Calculated properties

Task: estimate the r2SCAN with HSE06 band edges result for a tungsten atom occupying a strontium lattice site in cubic strontium titanium oxide (dopant-favourable growth limit, (Δμ_W, Δμ_Sr) = (0, -3.9) eV with respect to the elements) (remark: not checked against measurements).
Answer: formation energy (charge +4, Fermi level at VBM) -8.87 eV, formation energy (charge +2, Fermi level at VBM) -3.37 eV and ΔH_f (E_F = E_VBM + E_g/2) -2.20 eV

Task: estimate the HSE06 ΔSCF on r2SCAN+rVV10 geometries result for a C atom (in C8H18MoN2; bonded to 3 H and C; one of 6 alike) of the adsorbed product of the step O-H* + O-Mo(NtBu)2(NMe2)* → (O)2Mo(NtBu)2* + HNMe2 (earlier: Mo(NtBu)2(NMe2)2 binds at O-H and loses NMe2 as HNMe2) on a-SiO₂ functionalized with OH at 4.1 groups/nm² (at a coverage of 0.69/nm²) (remark: not checked against measurements; one small patch, and a learned potential made the glass; the surface is metastable, as it has a lower form; the product may have lower forms).
Answer: core-level C 1s binding-energy shift (relative to C bonded to 3 H and C in gaseous Mo(NtBu)2(NMe2)2) 0.12 eV

Task: estimate the LAK on r2SCAN geometries result for an H atom (neighbours Ga at 1.68 Å (which has 4 O), Ga at 1.70 Å (4 O); nearest O at 2.47 and 2.52 Å) at an O vacancy holding one H (charge 0; as H on metal; the missing O was bonded to 1 In and 2 Ga; nearest metals Ga at 1.6 Å, Ga at 1.7 Å, In at 2.9 Å, Ga at 3.1 Å and Ga at 3.2 Å) in amorphous ternary oxide containing indium and gallium in a mole ratio of 1 to 2 (remark: a learned potential made the glass; this form is never the stable one in HSE06).
Answer: atomic s spin population ρ_s in the PAW sphere 0.002 electrons

Q: What does ωB97M-V/SMD//B3LYP-D4 with no outer waters give for the aqueous conversion of [Ni(NH2O)(H2O)5]⁺ (octahedral, triplet, ligand bound by 1 amine N) to [Ni(NH2O)(H2O)4]⁺ (octahedral, triplet, ligand bound by 1 O on N and 1 amine N) (balanced by liquid water; ligand, in any protonation state: hydroxylamine) (remark: not checked against measurements)?
A: The standard free energy change ΔG° at 25 °C is 0.5 kJ mol⁻¹.

Q: What does LC-ωPBE-D3(BJ)/SMD//B3LYP-D4 give for the aqueous oxidation of the Si-Ge bond of SiHF2-GeH3 (a cluster model of SiGe) by HO2⁻ (3 further explicit waters, etchant at 1 mol/L, multistep oxidation) (remark: this method missed its lab check)?
A: The Gibbs free energy of the reactant complex relative to the separated reactants at 25 °C is 23.8 kJ mol⁻¹, the free energy of the adduct intermediate relative to the isolated reactants at 25 °C is -45.0 kJ mol⁻¹, the G_rel of TS2 (Ge–O formation, Si–Ge and O–O scission, H-transfer, 25 °C, zero at isolated reactants) is 11.5 kJ mol⁻¹ and the Gibbs free energy of the product complex relative to the separated reactants at 25 °C is -511.2 kJ mol⁻¹.

Q: What does DFT (r2SCAN) give for a tungsten atom occupying a silicon lattice site in disilicon dinitride oxide in Cmc2₁ (remark: this charge state isn't settled)?
A: The Bader charge of the W atom in charge state -2 is 1.80 e and the Bader charge of the W atom in charge state -3 is 1.57 e.

Task: estimate the HSE06 (partly with r2SCAN force constants) + T-matrix and Boltzmann transport result for a lithium atom occupying an aluminum lattice site in aluminium nitride (defects of charge -2, no scattering by free electrons or holes, mean over crystal directions) (remark: the same calculation in r2SCAN missed its lab check on dopants that give free carriers; the defect's scattering is probably a little low).
Answer: defect concentration giving Δκ_L/κ_L,0 = −10% at 300 K 1.7e+19 cm^-3 and defect concentration giving Δκ_L/κ_L,0 = −50% at 300 K 2.2e+20 cm^-3

Q: What does PBE0-D3(BJ) give for gaseous ZnCl(SMe)?
A: The d(Zn-Cl), centre to ligand is 2.082 Å, the d(Zn-S), centre to ligand is 2.133 Å, the q(Zn) of the central atom, IAO is 1.25 e and the Bader charge of the central Zn atom is 0.96 e.